Simulation summary

We ran RPBE on O-vacancy defect near the interface of an amorphous SiO<sub>2</sub> film on amorphous InGaZnO<sub>4</sub> (model #2) (3.4 Å into the amorphous InGaZnO4 from interface 2, total charge 0, reaction: the O vacancy + H2 → 2 H on its cations) (remark: one path at one site in one model; not checked against measurements) and found that its E<sub>IS</sub> − E(site⁰) − E(H<sub>2</sub>, gas) is 1.00 eV, its relative energy of the transition state (zero: separated neutral site and H<sub>2</sub> gas molecule) is 1.87 eV and its formation energy of the final state from the neutral site and gas-phase H<sub>2</sub> is 1.17 eV. When a regular Hf-O bond near the interface of monoclinic HfO2(001) on amorphous SiO2 (0.3 Å into the monoclinic HfO2 from interface 1, total charge 0, reaction: Hf-O + H2 → Hf-H + H-O) is calculated with r²SCAN (remark: one path at one site in one model; not checked against measurements), the E<sub>IS</sub> − E(site⁰) − E(H<sub>2</sub>, gas) is 0.02 eV, the relative energy of the transition state (zero: separated neutral site and H<sub>2</sub> gas molecule) is 1.70 eV and the formation energy of the final state from the neutral site and gas-phase H<sub>2</sub> is 1.17 eV. We ran r²SCAN on an O vacancy near the interface of amorphous HfO2 on amorphous In3GaZn2O8 (2.9 Å into the amorphous In3GaZn2O8 from interface 1, total charge 0, reaction: the O vacancy + H2 → 2 H on its cations) (remark: one path at one site in one model; the reactants have a lower arrangement; not checked against measurements) and found that its E<sub>IS</sub> − E(site⁰) − E(H<sub>2</sub>, gas) is 0.95 eV.